Simulation summary

| Compound | Space group | System | Theory | Lowest ω_opt(Γ) (< 0 if imaginary) [cm-1] |
|---|---|---|---|---|
| rock-salt LiCl | Fm-3m | +1% uniaxial strain along [111] | GGA-PBE | 172.2 |
| ZrSiGe₂ | Amm2 | - | GGA-PBE | 68.78 |
| Au4NF | P-43m | at 5 GPa | PW91 | 22.06 |
| InGaSe₂ | R3m | - | PBE+D3(BJ) | 44.25 |